Relaxed structures from a DFT study of these cases:
- a (110) superlattice of rock-salt MgO and BeO; 7 and 1 cation planes in turn, stress-free
- wurtzite BeO; stress-free

They can include metastable forms, forms that only their symmetry keeps from distorting, and reference structures, such as a clean host or a free molecule. Many lattices were held, and may come from another functional. Learned potentials proposed many of the starting structures, and made any amorphous part.

A crystal, started in the rock salt structure (BeMg7O8), relaxed in PBEsol with the lattice free:
{"group": "Pm", "cell": {"a": 2.973, "b": 11.731, "c": 4.228, "beta": 90.88}, "sites": [["Be", "1a", 0.7386, 0, 0.4322], ["Mg", "1b", 0.4787, 0.5, 0.5106], ["Mg", "2c", 0.0108, 0.1223, 0.0028], ["Mg", "2c", 0.4736, 0.2449, 0.51], ["Mg", "2c", 0.9787, 0.3738, 0.0106], ["O", "1a", 0.5287, 0, 0.0782], ["O", "1b", 0.4786, 0.5, 0.0106], ["O", "2c", 0.4831, 0.2479, 0.0108], ["O", "2c", 0.9563, 0.1195, 0.5195], ["O", "2c", 0.9784, 0.3726, 0.5106]]}
